Relaxed structures from a DFT study of Zn on Si's site near the interface of amorphous SiO2 on amorphous InGaZnO4

They can include metastable forms and reference structures, such as a clean host or a free molecule. Learned potentials proposed many of the starting structures, and made any amorphous part.

A periodic cell (Ga20In20O150Si35Zn20), relaxed in r2SCAN:
245
Lattice="11 0 0 0 11 0 0 0 26.3236" pbc="T T T"
O 4.798 10.312 -0.001
Si 9.338 10.081 0.069
O 7.646 9.975 0.151
O 9.793 0.55 0.403
O 6.755 1.904 0.452
O 1.559 7.508 0.517
Zn 8.872 2.139 0.623
O 4.658 3.752 0.583
Zn 0.473 5.803 0.556
Ga 6.308 0.161 0.726
O 2.179 2.532 0.715
O 2.166 10.463 0.819
In 5.412 5.807 0.918
O 9.568 6.046 0.968
O 6.651 7.477 1.133
O 10.019 9.038 1.141
In 8.643 7.578 1.888
Ga 0.922 8.728 1.914
Zn 3.015 3.895 1.98
O 9.049 3.29 2.144
In 1.938 1.033 2.191
O 1.094 4.773 2.173
O 6.059 10.78 2.481
O 4.303 5.433 2.675
Zn 4.631 9.388 2.716
Ga 10.7 3.658 2.819
O 2.712 8.472 2.844
O 5.985 2.869 3.15
O 10.956 7.51 3.098
O 0.739 10.258 3.147
O 0.443 2.042 3.252
O 3.15 2.525 3.423
Zn 7.855 2.573 3.448
O 3.538 10.939 3.354
O 8.158 8.556 3.645
Ga 5.559 4.536 3.786
Zn 3.672 7.008 3.758
Zn 7.464 10.323 3.81
O 7.014 5.667 3.885
Zn 0.831 5.944 3.88
In 5.06 1.227 4.032
O 8.556 0.899 4.152
Ga 2.261 9.867 4.158
O 5.13 8.248 4.274
O 10.347 4.617 4.418
In 10.641 0.643 4.592
In 9.954 8.216 4.801
Zn 6.846 7.442 4.851
O 2.411 6.197 4.972
Ga 2.55 2.206 5.16
O 6.251 10.91 5.268
O 1.717 0.557 5.404
O 4.77 4.593 5.441
In 8.396 4.976 5.361
O 7.312 3.183 5.532
O 2.613 9.061 5.732
O 10.141 9.985 5.758
O 4.222 1.837 5.931
O 8.6 6.982 5.851
Zn 5.089 9.379 5.96
O 1.81 3.621 6.078
O 10.156 1.92 6.215
Zn 10.877 3.722 6.191
O 0.219 7.141 6.155
In 7.969 1.244 6.284
Ga 3.134 4.954 6.281
Ga 1.96 7.547 6.536
Ga 5.62 3.522 6.755
O 6.212 7.97 6.913
O 9.513 4.798 7.223
In 2.075 10.539 7.295
O 3.188 6.45 7.427
O 6.176 1.86 7.546
Ga 10.015 6.658 7.509
O 4.274 10.146 7.571
Ga 4.578 0.963 7.743
O 6.581 4.911 7.663
Zn 9.936 9.965 7.693
O 3.933 3.941 7.797
O 7.939 10.655 7.786
Zn 5.33 6.53 8.049
Ga 7.473 8.807 7.962
Zn 10.533 1.779 8.229
O 9.223 8.197 8.245
O 1.684 8.651 8.247
O 8.626 2.207 8.306
O 0.347 0.036 8.396
O 2.832 1.288 8.371
Ga 7.981 3.97 8.539
Ga 2.563 3.081 8.664
O 0.402 6.184 8.772
O 0.722 3.294 8.856
Ga 7.106 1.193 9.191
In 2.311 6.986 9.443
O 4.465 7.519 9.552
O 5.207 0.624 9.652
Ga 10.809 4.709 9.674
O 6.872 8.873 9.701
O 8.959 4.964 9.772
In 4.845 9.536 9.788
O 6.858 3.061 9.859
Zn 0.999 9.618 9.979
O 3.36 3.091 10.42
Zn 5.214 3.812 10.523
O 7.799 0.493 10.77
O 3.219 5.711 10.805
O 2.971 10.098 10.791
O 10.382 10.258 10.796
O 6.134 5.622 10.851
In 8.454 9.441 10.94
In 3.258 1.103 11.035
Ga 7.959 5.731 11.157
O 1.419 8.035 11.166
O 9.848 2.466 11.293
O 0.396 4.972 11.419
Ga 4.714 6.67 11.408
O 8.921 7.252 11.533
Zn 2.252 4.26 11.598
Ga 10.636 0.863 11.705
In 7.82 2.378 11.713
O 1.345 1.539 11.93
O 5.754 2.635 12.232
O 4.822 8.422 12.167
O 8.032 4.385 12.449
In 0.244 6.899 12.453
Zn 10.141 3.982 12.606
In 2.747 8.909 12.768
O 7.578 9.35 12.862
O 3.672 1.343 13.136
O 4.541 5.622 13.175
O 9.951 0.083 13.311
Zn 8.497 7.682 13.438
Si 5.21 1.713 13.525
O 2.363 4.172 13.533
O 2.2 6.859 13.521
O 5.993 0.268 13.575
O 10.338 8.427 13.624
Ga 5.807 9.286 13.647
O 10.018 5.749 13.748
O 1.372 10.134 13.747
Zn 7.972 0.095 13.801
In 6.271 4.404 13.753
In 1.794 2.1 13.95
O 8.217 2.041 13.974
Si 3.102 5.569 13.984
O 10.768 2.87 14.098
Si 10.819 9.906 14.075
O 6.994 6.276 14.216
O 4.074 9.336 14.51
O 5.425 2.785 14.71
Si 9.397 2.628 14.939
O 6.777 8.605 15.161
Si 9.654 5.544 15.313
O 8.87 4.107 15.457
O 3.405 5.603 15.58
Si 7.152 7.111 15.61
O 10.333 10.111 15.628
O 2.167 1.982 15.904
O 8.756 6.793 15.896
O 0.034 5.469 16.134
Si 4.069 9.749 16.093
O 9.748 1.658 16.189
O 5.306 10.776 16.268
O 7.893 10.906 16.385
Si 9.503 0.103 16.589
O 2.731 10.487 16.61
O 6.326 6.673 16.918
O 4.348 8.47 17.024
Si 2.461 1.018 17.132
O 4.516 3.813 17.128
Si 3.494 5.047 17.099
Si 6.516 0.238 17.206
O 6.336 1.826 17.457
Si 0.544 5.368 17.646
O 2.011 4.683 17.652
Si 5.159 7.347 17.835
O 3.759 1.484 18.009
Si 4.978 2.541 17.994
O 4.109 6.156 18.116
O 9.912 10.799 18.112
O 1.228 1.024 18.183
O 0.626 6.888 18.215
O 10.493 4.518 18.536
O 6.52 10.477 18.638
Si 10.899 0.718 19.018
O 5.839 7.997 19.173
O 10.023 2.04 19.344
O 5.355 3.035 19.493
O 2.606 8.09 19.526
Si 1.182 7.331 19.653
Si 10.282 3.551 19.811
Si 5.912 9.523 19.787
O 4.378 9.89 20.185
O 0.182 8.35 20.418
O 0.278 10.983 20.395
O 3.099 3.927 20.471
O 1.389 6.004 20.539
O 0.614 3.516 20.713
Si 4.68 3.802 20.721
O 9.057 4.091 20.743
Si 3.348 8.803 20.779
O 5.235 5.32 20.868
Si 1.763 4.55 21.102
O 6.724 9.696 21.172
Si 0.621 9.676 21.259
O 2.203 9.568 21.624
O 4.08 7.654 21.674
O 4.935 2.989 22.092
Si 5.017 6.393 22.055
Si 8.796 3.928 22.33
O 6.496 6.914 22.396
O 7.52 2.99 22.592
O 1.908 4.729 22.696
O 10.849 9.751 22.656
Si 6.764 10.304 22.698
O 6.074 0.77 22.8
O 8.918 7.988 22.835
Si 6.09 2.361 23.022
O 10.15 3.388 23.021
O 8.349 10.557 22.995
O 8.524 5.369 23.088
Si 7.849 6.859 23.235
O 4.363 5.59 23.329
Si 9.451 9.441 23.361
O 6.124 9.309 23.778
Si 2.914 5.081 23.896
O 5.755 2.764 24.559
Si 10.585 3.423 24.587
O 2.353 6.369 24.721
O 0.765 2.346 24.81
O 2.985 3.72 24.787
O 7.572 6.931 24.839
O 9.708 9.439 24.948
O 3.021 0.942 25.113
O 2.843 9.105 25.07
O 10.923 4.92 25.162
O 9.157 3.157 25.348
Si 2.272 2.385 25.424
In 8.713 5.255 25.628
In 6.189 8.467 25.622
Si 2.758 7.596 25.706
Si 3.186 10.495 25.882
Si 5.955 3.192 26.107
O 4.31 7.29 26.179
O 6.867 4.551 26.262

A periodic cell (Ga40In40O300Si69Zn41, charge +2, net moment 2 μB), relaxed in HSE06:
490
Lattice="11 11 0 -11 11 0 0 0 26.3236" pbc="T T T"
O -4.137 4.561 0.036
O -6.259 10.33 0.049
O 4.762 10.318 0
O -4.108 15.553 0.044
O 7.63 9.964 0.144
Si -1.702 10.082 0.101
Si 9.323 10.078 0.057
O -3.392 9.976 0.194
O -1.246 11.553 0.393
O 9.758 11.553 0.362
O -4.282 12.901 0.42
O 6.705 12.905 0.421
O 1.552 7.504 0.525
Zn -2.144 13.162 0.546
O 1.564 18.499 0.531
Zn 0.43 5.819 0.59
Zn 8.842 13.147 0.581
O -6.351 14.767 0.56
O 4.627 14.781 0.582
Zn 0.448 16.813 0.573
O 2.163 2.503 0.732
Ga -4.736 11.166 0.734
Ga 6.28 11.155 0.689
O 2.162 13.511 0.711
O -8.882 10.444 0.833
O 2.142 10.454 0.809
In -5.612 5.822 0.931
In 5.397 5.808 0.918
O -1.475 6.061 1.014
O -1.453 17.058 0.992
O -4.364 7.482 1.141
O 6.67 7.455 1.09
O -0.99 20.061 1.148
O -1.017 9.062 1.188
In -2.394 7.614 1.886
Ga 0.933 8.737 1.905
In -2.361 18.616 1.858
Ga 0.936 19.743 1.908
Zn 3.009 3.873 1.971
Zn 3.01 14.882 1.967
O -1.918 14.225 2.149
O -1.921 3.21 2.172
O 1.064 4.74 2.19
In -9.082 12.011 2.209
In 1.914 12.019 2.18
O 1.065 15.747 2.186
O -4.951 10.79 2.5
O 6.055 10.79 2.456
O 4.33 5.411 2.681
Zn -6.38 9.391 2.74
Zn 4.616 9.405 2.694
O 4.334 16.432 2.699
O 2.735 8.48 2.831
Ga -0.291 3.608 2.858
O -8.271 8.472 2.853
Ga -0.291 14.616 2.853
O 0 7.498 3.09
O 0.756 10.268 3.117
O -0.02 18.51 3.099
O -10.257 10.257 3.152
O -4.986 13.832 3.211
O 6.012 13.863 3.196
O 0.477 2.019 3.344
O 3.522 10.96 3.336
O 0.465 13.02 3.312
O -7.49 10.941 3.379
O -7.847 13.532 3.444
Zn -3.125 13.476 3.403
O 3.143 13.552 3.439
Zn 7.872 13.508 3.461
O 8.173 8.56 3.633
Zn 3.68 7.007 3.731
O -2.83 8.546 3.686
Zn 7.434 10.319 3.803
Ga -5.437 15.507 3.794
Ga 5.564 15.529 3.81
Zn 3.67 18.005 3.777
Zn 0.818 5.91 3.887
Zn -3.576 10.305 3.857
O -3.977 16.612 3.909
Zn 0.82 16.923 3.873
O -3.971 5.627 3.963
In -5.959 12.205 4.034
In 5.046 12.226 3.998
Ga 2.255 9.866 4.137
O 5.155 8.236 4.241
Ga -8.756 9.841 4.17
O -2.437 11.856 4.231
O 8.564 11.854 4.226
O -5.856 8.233 4.301
O -0.634 4.532 4.486
O -0.625 15.529 4.498
In -0.353 11.631 4.636
In -0.36 0.617 4.652
Zn 6.857 7.416 4.802
In -1.016 8.171 4.769
In -1.05 19.181 4.782
O 2.436 6.156 4.944
Zn -4.143 7.402 4.885
O 2.413 17.142 4.955
O 6.206 10.923 5.245
Ga -8.455 13.191 5.162
Ga 2.566 13.21 5.162
O -4.804 10.913 5.289
In -2.57 15.948 5.345
In -2.572 4.93 5.388
O -9.277 11.556 5.433
O 1.741 11.572 5.393
O -6.225 15.577 5.462
O 4.78 15.584 5.478
O -3.697 14.195 5.633
O 7.315 14.161 5.607
O -8.434 9.015 5.737
O 2.657 9.043 5.693
O -0.473 9.862 5.712
O -2.421 17.955 5.819
O -0.623 20.883 5.763
O -2.344 6.94 5.856
Zn 5.091 9.375 5.925
O -6.762 12.876 5.927
O 4.257 12.873 5.904
Zn -5.9 9.328 5.989
O 0.245 7.037 6.1
O 0.169 18.044 6.131
O 1.861 3.57 6.218
O -0.897 1.856 6.306
Zn -0.122 3.645 6.288
Ga 3.147 4.951 6.261
In 7.918 12.21 6.338
In -3.065 12.262 6.346
O -0.883 12.875 6.294
O 1.884 14.554 6.277
Zn -0.123 14.669 6.325
Ga 3.163 15.975 6.286
Ga 1.962 7.532 6.473
Ga 1.878 18.515 6.541
Ga -5.342 14.514 6.739
Ga 5.673 14.52 6.751
O 6.203 8.001 6.933
O -4.728 7.94 6.963
In 2.017 10.504 7.232
O -1.511 4.763 7.291
In -9.007 10.483 7.281
O -1.579 15.805 7.308
O 3.191 6.43 7.396
Ga -0.981 6.63 7.457
O 4.26 10.168 7.539
O -2.839 10.542 7.504
O 2.979 17.359 7.461
Ga -1.017 17.65 7.516
Zn -0.967 9.855 7.582
O -6.75 10.143 7.556
O 8.025 10.555 7.643
Ga 4.523 11.992 7.649
O -4.872 12.843 7.612
O 6.155 12.835 7.602
O -4.38 4.885 7.717
Ga -6.489 11.964 7.655
Zn -1.07 20.88 7.653
O -4.509 15.914 7.754
Ga -3.44 8.844 7.901
O -7.032 14.918 7.913
O 4.027 14.885 7.917
Zn 5.289 6.614 7.985
Ga 7.463 8.811 7.996
O 1.635 8.615 8.154
O 2.762 12.26 8.217
O 1.628 19.617 8.234
Zn -0.588 1.663 8.315
O -1.741 8.135 8.258
O -8.238 12.248 8.259
Zn -0.623 12.675 8.313
O -1.824 19.132 8.283
Zn -5.259 6.596 8.398
O 0.331 10.988 8.433
O -2.498 13.246 8.431
Ga 2.412 14.036 8.444
Ga 2.439 3.02 8.531
O -10.7 10.957 8.47
O 8.53 13.171 8.464
Ga -3.017 3.963 8.62
Ga -3.039 15.054 8.598
O 0.404 6.139 8.724
O 0.573 14.277 8.736
O 0.609 3.233 8.774
O 0.339 17.205 8.808
In 2.255 6.975 9.372
Ga 6.92 12.341 9.363
Ga -4.147 12.458 9.379
In 2.329 17.942 9.407
O -6.595 7.604 9.504
O 4.353 7.63 9.469
Ga -0.209 4.676 9.61
O -4.139 9.057 9.608
In 4.741 9.618 9.649
Ga -0.219 15.7 9.646
O 6.812 8.993 9.732
In -6.232 9.593 9.688
O -5.926 11.676 9.669
O 5.073 11.679 9.665
Zn 4.904 15.022 9.848
Zn -6.061 15.181 9.799
O -2.032 4.868 9.912
Zn 0.906 9.632 9.924
O 6.688 14.186 9.929
O -4.308 14.265 9.952
O -2.063 15.91 9.967
Zn 0.909 20.586 9.975
O 3.15 14.008 10.248
O -7.786 14.048 10.305
O -4.708 6.019 10.473
O 3.368 5.633 10.596
O 3.501 16.555 10.595
O -4.849 16.88 10.608
O 2.83 10.103 10.703
O -8.099 10.104 10.761
O -0.696 10.291 10.835
O -3.29 11.69 10.824
In -2.656 9.647 10.899
O 7.653 11.546 10.898
In 3.14 12.099 10.934
O -0.729 21.209 10.876
In -7.812 12.11 10.959
O 1.333 7.984 11.078
In 8.328 9.483 11.065
O 1.461 18.982 11.121
Ga -3.052 5.753 11.23
Ga 4.708 6.783 11.223
Ga -3.131 16.819 11.233
O 0.492 4.932 11.306
Ga -6.2 6.705 11.33
O 0.599 15.943 11.298
O -1.268 2.405 11.43
O -1.18 13.473 11.409
Zn 2.334 4.28 11.524
Zn 2.446 15.246 11.549
O -2.039 7.213 11.693
O -2.206 18.332 11.725
Ga -0.448 0.799 11.806
Ga -0.403 11.837 11.803
In 7.711 13.525 11.817
In -3.191 13.618 11.781
O 1.269 1.487 11.932
O 4.669 8.508 12.032
O 1.286 12.545 11.988
O -6.224 8.449 12.089
In 0.087 6.858 12.322
O -5.251 13.4 12.282
O 5.672 13.606 12.299
In 0.346 17.827 12.393
Zn -0.513 3.792 12.57
O -3.297 4.53 12.591
Zn -0.283 14.734 12.564
O -3.388 15.611 12.643
In 2.589 8.871 12.652
In -8.253 8.956 12.727
O -3.414 9.467 12.824
O 3.626 12.115 13.016
O 4.505 5.736 13.121
O -7.367 12.124 13.061
O 4.609 16.662 13.097
O 7.444 9.177 13.291
O 2.14 6.848 13.4
Ga 5.602 9.416 13.375
O 9.87 10.92 13.389
O -1.025 11.034 13.401
O 5.982 11.223 13.439
O 2.267 17.831 13.435
O 2.448 4.142 13.462
Zn -2.484 7.874 13.542
Ga -5.23 9.173 13.547
Si -5.857 12.502 13.534
Si 5.109 12.61 13.462
O 2.477 15.127 13.485
In -5.2 15.166 13.524
O -0.696 16.441 13.562
O -0.713 5.443 13.659
O -0.583 8.372 13.671
O -5.042 11.119 13.714
Zn -3.053 11.174 13.743
Zn -2.323 18.716 13.681
O -0.473 19.321 13.662
O 1.402 10.1 13.801
O -9.614 10.168 13.76
In 1.861 1.963 13.934
Si 3.038 5.604 13.931
In 6.042 15.226 13.898
Si 3.175 16.566 13.928
Zn 7.914 11.09 13.956
In 1.923 12.941 14.006
O -2.716 13.071 13.966
O -0.164 2.62 14.091
Si -0.153 9.851 14.147
O 8.211 13.007 14.051
Si -0.135 20.832 14.131
O -0.079 13.703 14.194
O -4.34 7.756 14.423
O -6.907 9.249 14.528
O 4.209 9.136 14.551
O -5.807 13.617 14.704
O 6.196 6.983 14.819
O 5.162 13.532 14.75
Si -1.527 2.502 14.961
Si -1.506 13.526 14.959
Si -1.066 16.369 15.12
Si -1.233 5.413 15.183
O -4.817 16.89 15.293
O -2.336 6.61 15.36
O -2.054 17.664 15.385
O -1.898 3.98 15.518
O -4.631 5.3 15.547
O 3.36 5.644 15.521
O -1.9 15.033 15.492
O 3.46 16.58 15.517
Si -3.971 6.722 15.631
O -0.672 10.004 15.688
O -0.63 20.954 15.693
O 2.197 12.571 15.927
O -8.831 12.973 15.889
Si 4.327 9.541 16.134
Si -6.923 9.697 16.105
O 0.214 16.493 16.075
O -1.214 1.506 16.195
O -0.005 5.684 16.169
O 5.483 10.673 16.18
O -1.274 12.536 16.204
O -5.631 10.642 16.31
O 7.955 10.739 16.485
O -3.118 10.797 16.495
O -8.234 10.502 16.573
Si -1.507 10.996 16.651
Si 9.572 10.981 16.654
O 2.988 10.159 16.772
O 4.962 8.293 16.933
Si 3.678 16.082 17.045
Zn -2.907 17.652 16.969
Si 3.463 5.111 17.061
O -4.273 7.397 17.058
O -6.712 8.435 17.074
Si -8.509 12.023 17.116
O 4.423 14.673 17.098
O -6.505 14.876 17.079
Si 2.592 11.707 17.193
Si -4.497 11.229 17.273
Si 6.56 11.186 17.256
O -4.684 12.836 17.396
O 6.379 12.774 17.459
O 1.98 4.757 17.598
Si 0.668 16.43 17.62
Si 0.524 5.47 17.665
O 2.189 15.929 17.699
Si -5.67 7.495 17.873
Si -6.021 13.6 17.944
O -4.336 17.42 17.917
O 3.867 12.306 18.012
O -7.215 12.52 17.97
Si 4.988 13.468 17.981
O 4.55 17.09 17.962
O 4.064 6.226 18.076
Si 5.311 7.253 18.134
O -1.061 10.717 18.161
O 9.992 10.739 18.178
O -9.724 11.997 18.178
O 0.525 17.942 18.209
O 0.651 6.958 18.293
O 1.374 11.673 18.253
O -0.376 15.502 18.447
O -0.511 4.575 18.525
O 6.445 10.444 18.686
O -4.561 10.589 18.754
Si -0.039 0.729 19.041
Si -0.02 11.603 19.035
O -0.778 13.02 19.196
O -0.919 2.061 19.282
O -5.216 8.098 19.31
O -5.645 14.133 19.427
O 5.609 8.095 19.487
O 5.329 14.025 19.462
O 2.564 19.069 19.528
O 2.612 8.201 19.616
Si 1.225 7.371 19.733
Si -0.593 14.515 19.724
Si 1.112 18.368 19.654
Si -0.72 3.577 19.779
Si -5.151 9.62 19.901
Si 5.817 9.645 19.945
O -6.701 9.92 20.283
O 4.316 10.058 20.395
O -10.659 11.039 20.437
O 0.121 19.412 20.387
O 3.079 3.845 20.494
O 1.506 6.016 20.544
O 0.196 8.322 20.542
O 0.211 10.961 20.481
O 3.151 15.086 20.475
O 1.276 17.026 20.524
O -1.854 15.011 20.627
O 0.588 3.569 20.706
O -1.967 4.058 20.704
O 0.706 14.503 20.664
Si -6.329 14.843 20.691
Si 4.717 14.822 20.708
O 5.103 5.402 20.836
Si -7.695 8.764 20.802
Si 3.318 8.892 20.908
O 5.357 16.299 20.897
Si 1.776 4.544 21.114
Si 1.773 15.607 21.096
O 6.726 9.853 21.247
O -4.327 9.802 21.264
Si 0.595 20.696 21.279
Si 0.585 9.675 21.364
O -6.969 7.585 21.651
O -8.849 9.483 21.672
O 4.019 7.723 21.798
O 2.155 9.615 21.753
O -5.978 14.045 22.041
Si -5.982 6.374 22.056
Si 4.954 6.434 22.074
O 4.932 13.963 22.056
Si -2.151 14.945 22.221
Si -2.226 3.941 22.296
O 6.447 6.926 22.384
O -4.559 6.987 22.453
O -3.412 13.997 22.518
O 7.508 13.995 22.57
O 1.896 4.716 22.708
O -0.194 9.767 22.749
O 1.882 15.778 22.688
O -0.204 20.782 22.654
O -2.129 8.014 22.85
Si -4.266 10.372 22.794
Si 6.752 10.37 22.8
O -2.145 19.039 22.803
O -4.925 11.844 22.905
O -2.454 16.415 22.867
O -0.876 3.427 23.015
O -2.518 5.391 23.005
O 6.048 11.813 22.969
Si -4.848 13.44 23.009
Si 6.077 13.412 23.045
O -0.815 14.447 22.976
O -2.68 10.584 23.093
O 8.331 10.609 23.106
Si -3.176 6.863 23.23
Si -3.162 17.849 23.158
O 4.337 5.585 23.334
O 4.347 16.556 23.309
Si -1.597 9.443 23.422
Si 9.417 9.455 23.381
O 6.108 9.316 23.813
Si 2.899 5.064 23.909
O -4.928 9.379 23.857
Si 2.901 16.074 23.891
O -5.169 13.923 24.524
Si -0.457 3.467 24.582
O 5.75 13.91 24.551
Si -0.438 14.469 24.553
O 2.367 17.355 24.741
O 0.715 2.389 24.842
O 2.961 3.698 24.794
O 2.347 6.342 24.752
O -3.441 6.904 24.839
O 0.716 13.376 24.825
O 2.944 14.704 24.767
O -3.423 17.858 24.77
O -1.352 9.384 25.007
O -1.301 20.388 24.962
O -8.177 9.098 25.086
O 2.826 9.088 25.072
O -8.048 11.926 25.122
O 2.966 11.929 25.1
O -0.137 4.958 25.176
O -0.119 15.954 25.161
O -1.888 3.202 25.336
O -1.879 14.202 25.288
Si 2.227 2.377 25.435
Si 2.23 13.375 25.415
In 6.2 8.429 25.606
In -4.816 8.458 25.636
In -2.316 5.278 25.67
Si 2.749 7.585 25.712
In -2.301 16.277 25.653
Si 2.754 18.59 25.715
Si -7.856 10.489 25.899
Si 3.157 10.487 25.871
Si -5.037 14.225 26.104
Si 5.933 14.228 26.121
O -6.692 7.296 26.189
O 4.303 7.287 26.189
